PuCl₃ (space group P6₃/m, hexagonal), +4.5% (0001) biaxial strain, out-of-plane dimension fixed by r2SCAN => largest spin moment on one atom 4.824 μB, energy relative to the unstrained cell 21.71 meV/atom, mean in-plane stress, positive in tension 2.643 GPa
SrInGa (space group P3m1, trigonal) by PBEsol (remark: without LO-TO splitting) => top optical phonon 191 cm-1
KInP₂S₆ (space group Imm2, orthorhombic) by HSE06 (remark: doubtful: it includes the strain energy of another functional's geometry) => energy of mixing from InPS3 and KPS3 in the Immm structure -2.467 meV/atom
Hf₅Hg (space group P4/mmm, tetragonal) by MS2 => volume 21.1 Å³/atom